DFT results

formula, symmetry, case, theory, remark, result
SrGaGeH, P3m1, "ε_biax = +3% in the (0001) plane, all other strains zero", DFT (PBEsol), -, elastic strain energy 15.94 meV/atom; mean in-plane stress (negative in compression) 4.379 GPa
α-magnesium metal, -, (0001) in-plane biaxial strain of +3%, DFT (PBE), doubtful, elastic strain energy 9.490 meV/atom